First-principles data

r²SCAN run on BiAuNa in No. 216 finished: ΔE_f = -0.31 eV atom⁻¹
r²SCAN run on HfRhSr2O6 (100) surface in No. 14 finished: work function Φ = 5.11 eV
r²SCAN run on InRh2Te in No. 14 finished: average volume per atom = 18.9 A^3/atom
r²SCAN run on Ag2RbPO4 in No. 121 finished: ΔE_f = -1.62 eV atom⁻¹
r2SCAN+rVV10 run on Zr3AsTe3 in No. 11 finished: calculated electronic band gap = 0.00 eV
r²SCAN run on ZnGaPS in Pmn21 finished: average volume per atom = 20.0 A^3/atom
GGA-PBEsol run on CoIr3 in I4/mmm finished: ΔE_f = 0.01 eV atom⁻¹
r2SCAN+rVV10 run on strontium peroxide (001) surface in No. 139 finished: ionization energy = 5.11 eV
r2SCAN+rVV10 run on CaPb2O3 in Pnma finished: lattice contribution to the thermal conductivity along a at room temperature (Boltzmann transport, r2SCAN functional) = 6.55 W m⁻¹ K⁻¹, κ_L along b at room temperature (r2SCAN, phonon BTE) = 1.41 W m⁻¹ K⁻¹, lattice contribution to the c-axis thermal conductivity at room temperature from Boltzmann transport theory at the r2SCAN level = 3.71 W m⁻¹ K⁻¹, MFP below which phonons contribute 50% of κ_lat at room temperature (r²SCAN, BTE) = 57.4 nm, r2SCAN-BTE orientationally averaged lattice thermal conductivity at room temperature in the isotopically pure limit = 3.91 W m⁻¹ K⁻¹, four-phonon (4ph) share of scattering among the phonons responsible for heat transport at room temperature from the Peierls–Boltzmann equation in r2SCAN = 9.0 %
GGA-PBEsol run on Be13Ba in No. 226 finished: incompressibility = 92 GPa
HSEsol run on ordered CuGaTe1.5Se0.5 in No. 5 finished: magnetic moment per atom = 0.00 Bohr magnetons per atom
r2SCAN+U run on LuWO4 in P-1 finished: magnetic moment per atom = 0.00 Bohr magnetons per atom
r2SCAN, quasi-harmonic to first order run on zirconium tin carbide MAX phase in No. 194 finished: direction-averaged linear expansion coefficient α_L(300 K) computed with the r2SCAN functional = 7.7 ppm/K, mean α_L (r²SCAN, 300–1000 K) = 8.5 ppm/K, mode-averaged Grüneisen parameter at room temperature calculated with the r²SCAN functional = 1.56, thermal pressure coefficient αK_T at room temperature calculated with r²SCAN = 3.10 MPa/K [experiment: linear thermal expansion coefficient = 8.3 10⁻⁶/K (211 MAX phase, polycrystal, dilatometry)]
r2SCAN+rVV10 run on chalcopyrite magnesium silicon phosphide in No. 122 finished: mean refractive index change per unit pressure = -0.21 10⁻³ per GPa, maximum stress-optic coefficient = 30.14 per TPa, maximum acousto-optic figure of merit M_2 for longitudinal waves = 2.65 10⁻¹⁵ s³/kg, highest value of the Brillouin figure n⁷p²/(ρv) = 116 10⁻⁹ m² s/kg
r2SCAN's bands fitted to HSE06's (with spin-orbit coupling) run on NaSbI4 in No. 13, temperature: 600, bands: hse06, carriers: holes, doping: 19 finished: E_g of the adopted band structure in HSE06 with spin-orbit interaction = 2.34 eV
Boltzmann equation in r2SCAN run on GaZn2NaTe4 in No. 121 finished: r2SCAN BTE coherent share of κ_lat at room temperature = 3.81 %, highest-to-lowest directional ratio of lattice thermal conductivity κ_l at room temperature obtained by solving the BTE with r2SCAN force constants = 1.16, κ_lat along the lowest-conductivity axis (T = 300 K, BTE, r²SCAN) = 1.93 W m⁻¹ K⁻¹, ⟨Γ/ω⟩ (phonon BTE, r2SCAN, 300 K) = 1.75 %, lattice thermal conductivity (κ_xx + κ_yy + κ_zz)/3 at room temperature in r2SCAN = 2.13 W m⁻¹ K⁻¹